First-principles data

Compound, Symmetry, Case, measured, Method, Result
NbTi2Ni2Si3, Pm, -, -, LDA, DOS within ~0.2 eV of EF 0.862 states/eV per atom
intermetallic MnFe₂Pt, "Pmm2, no. 25", -, -, PBE, DOS within ~0.2 eV of EF 0.813 states/eV per atom; DOS spin polarization near EF -15.12 %; maximum spin magnetic moment on a single atom 3.335 μ_B
Cu, "Fm-3m, no. 225", -, -, LDA, DOS within ~0.2 eV of EF 0.287 states/eV per atom; Fermi velocity averaged over the Fermi surface 11.19 10⁵ m/s; total energy with respect to the body-centered cubic phase -44.54 meV atom⁻¹
TaMoSe₃Te, "P3m1, no. 156", -, -, MS2, DOS within ~0.2 eV of EF 0.587 states/eV per atom
Pt₄Ni₂Ge₂Si, "Amm2, no. 38", "-3% biaxial strain in the (001) plane, other dimensions held", -, PBE, DOS within ~0.2 eV of EF 0.217 states/eV per atom
CuAu-type LiBi, -, -, -, PBE, DOS within ~0.2 eV of EF 0.336 states/eV per atom; Fermi velocity averaged over the Fermi surface 12.61 10⁵ m/s; ħω_p (directional average) 8.271 eV; ωp (basal plane) 9.280 eV; unscreened plasma frequency along c 5.743 eV; direction-averaged ρλ 10.15 10⁻¹⁶ Ω m²
intermetallic Ni₃CuAl₄, "R-3m, no. 166", +2% biaxial strain in the (0001) plane, -, PBE, DOS within ~0.2 eV of EF 0.345 states/eV per atom
ReMoTe4, -, sheet, -, r2SCAN, DOS within ~0.2 eV of EF 0.340 states/eV per atom
PVS₂Se₂, "P3m1, no. 156", -, -, r²SCAN+rVV10, DOS within ~0.2 eV of EF 0.220 states/eV per atom; DOS spin polarization near EF -20.67 %; maximum spin magnetic moment on a single atom 0.881 μ_B
molybdenum niobium nitride MoNb₂N₃, "P-3m1, no. 164", -, -, PBE, DOS within ~0.2 eV of EF 0.558 states/eV per atom
hafnium titanium niobium silicide HfTiNb₂Si₄, "Pm, no. 6", -, -, LDA, DOS within ~0.2 eV of EF 0.496 states/eV per atom
platinum ruthenium nickel germanide Pt₂RuNiGe₄, "Pm, no. 6", at 1.5 GPa, -, PBE, DOS within ~0.2 eV of EF 0.313 states/eV per atom
intermetallic WMoCo₆, "P-6m2, no. 187", +1% biaxial strain in the (0001) plane, -, r2SCAN, DOS within ~0.2 eV of EF 0.671 states/eV per atom; DOS spin polarization near EF 17.35 %; maximum spin magnetic moment on a single atom 0.667 μ_B
Si5C4Ge, Imm2, -0.75% biaxial strain in the (001) plane, -, SCAN, DOS within ~0.2 eV of EF 0.079 states/eV per atom
chromium germanide Cr₃Ge, "Pm-3m, no. 221", -, -, LDA, DOS within ~0.2 eV of EF 1.446 states/eV per atom; Fermi velocity averaged over the Fermi surface 2.298 10⁵ m/s
L12 Ni3Fe, Pm-3m, +3% biaxial strain in the (001) plane, "unstrained Ni3Fe (Cu3Au type (L1_2), Pm-3m): ordered moment 2.97 μB (for Fe, 298 K, neutron diffraction and magnetization)", LAK, DOS within ~0.2 eV of EF 0.524 states/eV per atom; DOS spin polarization near EF -49.79 %; maximum spin magnetic moment on a single atom 3.345 μ_B; total energy per atom referenced to zero strain 13.98 meV atom⁻¹; average in-plane stress (tensile positive) 6.105 GPa
tetragonal Mo₂N, -, -1.5% biaxial strain in the (001) plane, -, LDA, DOS within ~0.2 eV of EF 0.659 states/eV per atom
Co2Ni, Cm, "+3% uniaxial strain along [001], other dimensions held", -, vdW-DF-cx, DOS within ~0.2 eV of EF 1.002 states/eV per atom; DOS spin polarization near EF -69.36 %; maximum spin magnetic moment on a single atom 1.644 μ_B
hafnium titanium tungsten silicide HfTiW₂Si₄, "Pmm2, no. 25", -, -, PBE, DOS within ~0.2 eV of EF 0.450 states/eV per atom
tantalum vanadium tungsten nitride TaVWN₃, "Amm2, no. 38", at 1.5 GPa, -, LAK, DOS within ~0.2 eV of EF 0.419 states/eV per atom
GeZrCSn, "P3m1, no. 156", -, -, r2SCAN, DOS within ~0.2 eV of EF 0.542 states/eV per atom
InSbSe₂, "P3m1, no. 156", on the lattice of AuSbSe2, -, PBEsol, DOS within ~0.2 eV of EF 0.943 states/eV per atom; Fermi velocity averaged over the Fermi surface 2.868 10⁵ m/s
In, "Pm-3m, no. 221", -, -, r2SCAN, DOS within ~0.2 eV of EF 0.522 states/eV per atom; Fermi velocity averaged over the Fermi surface 13.76 10⁵ m/s; second-order elastic constant C11 86.02 GPa; second-order elastic constant C12 15.78 GPa; second-order elastic constant C44 -5.37 GPa
zirconium titanium nitride ZrTiN₂, "P4/mmm, no. 123", -, -, PBE, DOS within ~0.2 eV of EF 0.424 states/eV per atom; Fermi velocity averaged over the Fermi surface 7.225 10⁵ m/s